{"compound": "bare amorphous Al2O3", "system": "surface Al atom (bonded to 5 O; 2.4 Å below the adsorbate-free surface's top heavy atom) beside reacted acetylacetone (enol) (split into C5H7O2 (on Al) and H (on O)), coverage 0.90 per nm²", "method": "r2SCAN+rVV10", "remark": "one small patch, and a learned potential made the glass; other products may be lower", "shortest bond length Al-O [Å]": 1.80, "longest bond length Al-O [Å]": 1.91}